DFT results

Task: estimate the HSE06 result for Bi$_3$V$_{16}$O$_{32}$ (No. 1).
Answer: calculated bandgap energy 0.9 eV

Q: What does HSE06 give for Cs$_3$PbPu$_2$O$_9$ (No. 8)?
A: The calculated bandgap energy is 2.1 eV.

Task: estimate the HSE06 result for Tl$_2$Zr(PO$_4$)$_2$ (No. 147).
Answer: calculated bandgap energy 5.2 eV

Q: What does r²SCAN give for MnFe$_2$Pd$_6$ (No. 12)?
A: The calculated bandgap energy is 0.0 eV.

Task: estimate the HSE06 result for cubic caesium calcium bromide.
Answer: calculated bandgap energy 5.7 eV

Task: estimate the r²SCAN result for Sc$_8$As$_3$PS$_3$ (No. 166).
Answer: calculated bandgap energy 0.0 eV

Q: What does GW (G0W0 from r2SCAN) give for Sr$_6$CaHf(BO$_3$)$_6$ (No. 148)?
A: The calculated bandgap energy is 7.7 eV.

Q: What does r²SCAN give for LaYFe$_4$ (No. 216)?
A: The calculated bandgap energy is 0.0 eV.

Task: estimate the r2SCAN+rVV10 result for RbSnSbTe3 (P21/m).
Answer: calculated bandgap energy 0.8 eV

Q: What does HSE06 give for MnHfSe$_4$ (No. 10)?
A: The calculated bandgap energy is 0.2 eV.

Task: estimate the HSE06 result for Ba2CaTe3 (Fddd).
Answer: calculated bandgap energy 2.2 eV

Task: estimate the HSE06 result for Ag$_2$PbNpCl$_8$ (No. 2).
Answer: calculated bandgap energy 2.2 eV

Q: What does r2SCAN+rVV10 give for Tl$_2$PaI$_2$Cl$_4$ (No. 12)?
A: The calculated bandgap energy is 1.1 eV.

Q: What does r²SCAN give for YZrSi (No. 129)?
A: The calculated bandgap energy is 0.0 eV.

Q: What does HSE06 give for RbMoO$_2$(AsO$_4$) (No. 70)?
A: The calculated bandgap energy is 4.2 eV.

Task: estimate the HSE06 result for FeRh$_2$ (No. 65).
Answer: calculated bandgap energy 0.0 eV

Q: What does r²SCAN give for Ca3CrN4 (Pmn21)?
A: The calculated bandgap energy is 2.0 eV.

Q: What does r2SCAN+rVV10 give for CuPtCl$_4$ (No. 15)?
A: The calculated bandgap energy is 0.1 eV.

Q: What does HSE06 give for SrCaBiSbO$_6$ (No. 16)?
A: The calculated bandgap energy is 3.2 eV.

Task: estimate the r²SCAN result for SrEu(CN$_2$)I$_2$ (No. 8).
Answer: calculated bandgap energy 1.3 eV

Q: What does HSE06 give for Ba$_9$Nb$_{10}$O$_{30}$ (No. 2)?
A: The calculated bandgap energy is 0.0 eV.

Task: estimate the HSE06 result for Ca(VO)$_2$(PO$_4$)$_2$·4H$_2$O (No. 1).
Answer: calculated bandgap energy 3.8 eV

Task: estimate the HSE06 result for RbPbPaO$_5$ (No. 15).
Answer: calculated bandgap energy 2.9 eV

Q: What does HSE06 give for Rb3Sc3ZrSe8 (R-3m)?
A: The calculated bandgap energy is 1.9 eV.